First-principles data

Task: estimate the r2SCAN+rVV10 result for rock-salt AmSe.
Answer: net magnetic moment 3.48 μB/atom

Q: What does r2SCAN+rVV10 give for silver tin selenide (AgSn$_4$Se$_5$) [I4/m]?
A: The interband ε2 (0.5 eV) is 23, the interband ε2 (0.75 eV) is 10, the interband ε2 (1 eV) is 3.6, the interband ε2 (1.25 eV) is 3.8, the interband ε2 (1.5 eV) is 12 and the interband ε2 (2 eV) is 39.